## YAsO in Imm2, (100) surface, 7.8 Å film
DFT-LDA results
surface energy: 1.0 J/m²

## Ca1 Ga1 Li1 N2(010) in No. 14, 6.9 Å film
GGA-PBEsol results
surface energy: 1.4 J/m²

## Ga3 Pd1 Sc4(110) in No. 123, 11.7 Å film
r²SCAN results
surface energy: 1.3 J/m²

## Cr1 Pt5(110) in No. 123, 5.7 Å film
PET-OMat-S (machine-learned potential) results
surface energy: 2.1 J/m²

## Ba2 S6 Th1(100) in No. 137, 8.2 Å film
r²SCAN+SOC results
remark: doubtful: it includes the strain energy of another functional's geometry
surface energy: 0.5 J/m²

## Mg3 Pd1 Pt1(010) in No. 63, 15.9 Å film
PET-MAD-S 1.6 (machine-learned potential) results
surface energy: 0.7 J/m²

## K3BP2 in C2/c, (110) surface, 18.5 Å film
GGA-PBEsol results
surface energy: 0.3 J/m²

## Ag1 Cu6(010) in No. 71, 8.7 Å film
vdW-DF3-opt1 results
remark: doubtful: it includes the strain energy of another functional's geometry
surface energy: 1.7 J/m²

## barium titanate(110) in No. 15, 15.1 Å film
SevenNet-0 (machine-learned potential) results
surface energy: 0.4 J/m²

## CsBr3 in Pnma, (010) surface, 16.4 Å film
r²SCAN results
surface energy: 0.1 J/m²

## Ir1 Te5(010) in No. 12, 6.1 Å film
HSE results
remark: doubtful: it includes the strain energy of another functional's geometry
surface energy: 0.5 J/m²

## Mg1 Ti2 Zr3(110) in No. 123, 8.5 Å film
EAM (force field) results
surface energy: 1.4 J/m²

## Ba1 Ir1 O6 Sb1(11-20) in No. 149, 5.3 Å film
BLYP results
remark: doubtful: it includes the strain energy of another functional's geometry
surface energy: 0.6 J/m²

## Fe1 N1 Zr3(110) in No. 63, 9.3 Å film
GGA-PBEsol results
surface energy: 2.1 J/m²

## Al1 La2 Si1(010) in No. 38, 11.2 Å film
r²SCAN+SOC results
surface energy: 1.2 J/m²

## Sb3 Ti5(101) in No. 140, 12.0 Å film
DFT-LDA results
remark: doubtful: it includes the strain energy of another functional's geometry
surface energy: 1.2 J/m²

## Al3 Pd4 Zr1(10-10) in No. 166, 6.3 Å film
HSEsol results
remark: doubtful: it includes the strain energy of another functional's geometry
surface energy: 1.8 J/m²

## Co1 Ga2 Ir1(110) in No. 123, 4.2 Å film
r²SCAN results
surface energy: 1.5 J/m²

## Co2 Ni1 Ta1(100) in No. 119, 9.0 Å film
DFT-LDA results
remark: doubtful: it includes the strain energy of another functional's geometry
surface energy: 3.3 J/m²

## As1 Pd2 Te1(010) in No. 14, 6.4 Å film
AM05 results
remark: doubtful: it includes the strain energy of another functional's geometry
surface energy: 0.8 J/m²

## Si2 Ti1 Zr1(100) in No. 31, 5.6 Å film
r²SCAN results
remark: doubtful: it includes the strain energy of another functional's geometry
surface energy: 1.9 J/m²

## Pd2 Si1 Y1(100) in No. 62, 7.3 Å film
r²SCAN results
surface energy: 1.7 J/m²

## beta-silver gallium oxide(010), 14.2 Å film
PET-MAD-S 1.6 (machine-learned potential) results
surface energy: 1.2 J/m²

## Ga3NP2 in Imm2, (010) surface, 16.4 Å film
mBEEF results
remark: doubtful: it includes the strain energy of another functional's geometry
surface energy: 0.8 J/m²